Calculated properties

crystal; case; functional; remark; net Bader charge of the reacting Cu atom at the TS [e]; net Bader charge of the reacting C atom at the TS [e]; net Bader charge of the reacting H atom at the TS [e]
bare Cu(111); "reaction HfCp(NMe2)3 → C11H22HfN3* + H* (by C-H scission; HfCp(NMe2)3 = (cyclopentadienyl)tris(dimethylamido)hafnium) at a full inhibitor layer of hexafluoroacetylacetone (enol) (bound by Hhfac → C5HO2F6* + ½ H2; 2.7 per nm²), 1.48 nm² cell"; r²SCAN+rVV10; "an unconfirmed saddle; the inhibitors move aside, over an unknown barrier"; 0.06; 0.57; -0.20